Formula & Space group & Case & Theory & Remark & Electron work function [eV] & measured \\
\hline
In2GaPSb2 & Imm2 & (010) surface, 20.0 Å film & SCAN & - & 4.6 & - \\
W2CO (11-20) surface & P3m1 & 5.9 Å thick film & PBEsol & - & 4.3 & - \\
Al3AuCo (11-20) surface & P3m1 & 6.1 Å thick film & PBE & - & 4.4 & - \\
VBGe2 (11-20) surface & P3m1 & 3.6 Å thick film & LDA & - & 5.1 & - \\
MgO & - & thin film exposing the (110) face, ca. 8 Å thick, outermost magnesium exchanged for nickel & PBE & - & 5.0 & - \\
arsenopyrite (FeAsS) & - & (0 0 1) facet, 7.9 Å thick film & PW91 & doubtful & 4.8 & - \\
dhcp Ag (0001) surface & - & 11.8 Å thick film & PBE & - & 4.4 & Ag (phase not stated): work function = 4.64 eV (one particular crystal face) \\
Ni2PAs & P-6m2 & (11-20) surface, 8.7 Å film & LDA & - & 5.1 & - \\
Cu2Co (1 1 1) surface & Fm-3m & 16.0 Å thick film & PBE & doubtful: the cells may differ in a second way, such as a distortion that only some of them made, so their differences needn't come from the stated change & 4.5 & - \\
CoNiAlAs & Pmc21 & (010) surface, 5.7 Å film & LDA & - & 4.7 & - \\
C49 ZrSi2 (0 0 1) surface & - & 7.4 Å thick film & LDA & - & 4.5 & ZrSi2 (Cmcm): work function = 3.9 eV \\
Sr3Ca (1 1 1) surface & Pm-3m & 13.6 Å thick film & PW91 & - & 1.1 & - \\
rock-salt TiN & Fm-3m & (110) surface, 13.5 Å film & PBE & - & 3.1 & TiN (Fm-3m): work function = 4.7 eV \\
NbTaTe8 (1 0 0) surface & P422 & 6.5 Å thick film & PBEsol & - & 4.7 & - \\
ZrGeSb (1 0 0) surface & P4/nmm & 3.8 Å thick film & PBE & - & 4.0 & - \\
PdPtSi (1 1 0) surface & F-43m & 4.1 Å thick film & PBEsol & - & 5.2 & - \\
BAs & - & neutral B vacancy in a sheet, 32-atom cell & r2SCAN & - & 5.2 & - \\
tetragonal CrB & I41/amd & (110) surface, 5.1 Å film & PBEsol & - & 5.1 & CrB (Cmcm): work function = 3.03 eV (298 K) \\
FeMnSeTe & Pmm2 & two-dimensional structure, layer number N = 1 & PBE+D3(BJ) & doubtful & 4.3 & - \\
epsilon-SnAg3 (1 0 0) surface & - & 7.2 Å thick film & PBEsol & - & 4.5 & - \\
Al2CuAg (1 1 0) surface & P4mm & 4.0 Å thick film & PBEsol & - & 4.4 & - \\
MoB4 & Immm & (110) surface, 7.6 Å film & PBE & - & 5.0 & - \\
WTaO4 (1 0 0) surface & Cmmm & 14.0 Å thick film & PBEsol & - & 4.5 & - \\
HfZr5Au2Ag & Fmm2 & (100) surface, 6.9 Å film & PBEsol & - & 3.9 & - \\
AlAg (11-20) surface & R-3m & 4.4 Å thick film & PBEsol & - & 4.5 & - \\
WTa2S6 & Cm & two-dimensional structure, 2L & vdW-DF-cx & - & 6.1 & - \\
NbVS4 & Pm & two-dimensional structure, layer number N = 1 & PBE+D3(BJ) & - & 5.9 & - \\
TaNbSb2 & Imm2 & (010) surface, 5.6 Å film & PBEsol & - & 4.2 & - \\
L11 PtCu & R-3m & (10-10) surface, 3.9 Å film & PBE & - & 5.3 & - \\
Hg2Th & - & thin film exposing the (11-20) face, ca. 7 Å thick, outermost mercury exchanged for zinc & PBEsol & - & 3.7 & - \\
CoFe2Mn (1 1 0) surface & P4mm & 3.9 Å thick film & PBEsol & - & 4.7 & - \\
Al6ThLu (11-20) surface & P-6m2 & 15.7 Å thick film & r2SCAN+D3(BJ)-ATM & - & 3.8 & - \\